Computed values

With DFT (PBE), we obtain for AlTi6SiC4 (space group P-6m2) (+2% uniaxial deformation along [1-100]) a volume of 12.6 Å³ per atom. With revPBE, we obtain for Ru3Cu (space group R-3m) (remark: doubtful: it includes the strain energy of another functional's geometry) a formation energy of 0.19 eV per atom. With rev-vdW-DF2, we obtain for Sn3GeO4 (space group C2/m) a hole mass (harmonic mean over directions) of 1.513 m_e. With DFT (PBE), we obtain for RuCo2NiSi8 (space group R3m) (+2.25% biaxial strain in the (0001) plane) a lattice constant a of 3.894 Å, a lattice constant c of 37.94 Å, a density of 5.023 g/cm³, a mean distance to the nearest neighbour of 2.333 Å, a shortest distance from Ru to its first shell of neighbours of 2.419 Å and a longest distance from Ru to its first shell of neighbours of 2.525 Å.